Q: What does r2SCAN+rVV10 give for the band of the O-H stretch of OH bonded to Si (one mode per cell) at the reacting site before the step O-SiMe3* + ZrCl4 → O-ZrCl3* + SiMe3Cl (earlier: SiMe3(NMe2) binds at O-H and loses NMe2 as HNMe2) on (101)-oriented alpha-cristobalite SiO2 with 4.9 Q3 Si-OH surface sites per nm² (lateral cell size 1.6 nm²) (remark: such values missed their lab check in r2SCAN+rVV10)?
A: The harmonic vibrational wavenumber ν̃ is 3783 cm^-1, the anharmonic vibrational frequency in the Morse approximation is 3594 cm^-1 and the harmonic frequency with H replaced by D is 2755 cm^-1.